DFT results

We ran PBEsol+SOC on a neutral U vacancy in UAsSb [P4/nmm] (24-atom cell) (remark: doubtful) and found that its net spin magnetisation per cell is 2.881 Bohr magnetons.

We ran r²SCAN+D3(BJ) on a neutral sodium antisite on the mercury site in NaHgSe [C2/m, monoclinic] (24-atom cell) and found that its net spin magnetisation per cell is 1 Bohr magnetons and its largest on-site spin moment is 0.300 Bohr magnetons.

We ran r2SCAN on a neutral vacant mercury site in β-mercury tetraborate (48-atom cell) and found that its net spin magnetisation per cell is 2 Bohr magnetons and its largest on-site spin moment is 0.346 Bohr magnetons.

We ran mBJ on magnesium-site aluminum in BaMgSiS4 [P2_1/m, monoclinic] (1 in 4) and found that its net spin magnetisation per cell is 1 Bohr magnetons and its largest on-site spin moment is 0.210 Bohr magnetons.

When bromine-site tellurium in LiBr (lithium bromide) [P4_2/mnm, tetragonal] (1 in 16) is calculated with PBEsol+D3(BJ), the net spin magnetisation per cell is 1 Bohr magnetons and the largest on-site spin moment is 0.792 Bohr magnetons.

When cadmium-site gadolinium in ilmenite cadmium metastannate [R-3, rhombohedral] (1 in 8) is calculated with r2SCAN (remark: doubtful), the net spin magnetisation per cell is 7 Bohr magnetons and the largest on-site spin moment is 6.841 Bohr magnetons.

We ran LAK on Sb substituting for Se in ZnAlAsSe [R3m] (1 in 7) (remark: doubtful: the moment doesn't fit the electron count, so bands are partly filled on this k-mesh) and found that its net spin magnetisation per cell is 0.865 Bohr magnetons and its largest on-site spin moment is 0.150 Bohr magnetons.

When La substituting for Hf in HfZr2S4Se2 [P3m1] (1 in 4) is calculated with rVV10 (remark: doubtful), the net spin magnetisation per cell is 0.267 Bohr magnetons and the largest on-site spin moment is 0.021 Bohr magnetons.

When sulfur-site arsenic in Be2Zn3SSe4 [I-4m2, tetragonal] (1 in 5) is calculated with r²SCAN+D3(BJ)-ATM, the net spin magnetisation per cell is 1 Bohr magnetons and the largest on-site spin moment is 0.303 Bohr magnetons.

When barium-site tungsten in rhombohedral double perovskite Ba2BiTaO6 (1 in 6) is calculated with r2SCAN, the net spin magnetisation per cell is 2 Bohr magnetons and the largest on-site spin moment is 1.126 Bohr magnetons.

When aluminum-site nickel in RuAl2 [I4/mmm, tetragonal] (1 in 18) is calculated with r²SCAN+rVV10 (remark: doubtful), the net spin magnetisation per cell is 0.111 Bohr magnetons and the largest on-site spin moment is 0.106 Bohr magnetons.

When S substituting for N (site 1 of 5) in Hf4Cr3C2N5 [R3m] (20% S) is calculated with HSE06, the net spin magnetisation per cell is 8.023 Bohr magnetons and the largest on-site spin moment is 2.737 Bohr magnetons.

We ran PBEsol+SOC on germanium-site boron in orthorhombic magnesium germanium nitride [Pna2_1, orthorhombic] (1 in 8) and found that its net spin magnetisation per cell is 1 Bohr magnetons, its largest on-site spin moment is 0.278 Bohr magnetons and its max. abs. orbital moment on a single atom is 0.001 Bohr magnetons.

When vanadium-site indium in CaV2O5 [Pmmn, orthorhombic] (1 in 8) is calculated with PBEsol (remark: not the ground state), the net spin magnetisation per cell is 6 Bohr magnetons and the largest on-site spin moment is 0.708 Bohr magnetons.

We ran PBEsol+SOC on silicon-site tungsten (site 1 of 3) in HP2-silicon(IV) sulfide (1 in 12) and found that its net spin magnetisation per cell is 1.937 Bohr magnetons, its largest on-site spin moment is 1.167 Bohr magnetons and its max. abs. orbital moment on a single atom is 0.125 Bohr magnetons.

We ran optB88-vdW on a neutral vacant oxygen site (next to 1 Bi, 1 Ir and 1 Sc) in Sc2IrBiO8 [Cmmm, orthorhombic] (24-atom cell) (remark: not the ground state; doubtful: the moment doesn't fit the electron count, so bands are partly filled on this k-mesh) and found that its net spin magnetisation per cell is 3.807 Bohr magnetons and its largest on-site spin moment is 0.959 Bohr magnetons.